* BaIrBi2 (Cmcm): r2SCAN+rVV10 mean Bader effective charge Q_B of Ba 1.28 e, mean Bader effective charge Q_B of Ir -1.05 e, mean Bader effective charge Q_B of Bi -0.11 e
* Zr3TlS (Cmcm): r²SCAN ε_2 at 3 eV excluding the intraband (Drude) term 14, ε_2 at 5 eV excluding the intraband (Drude) term 7.9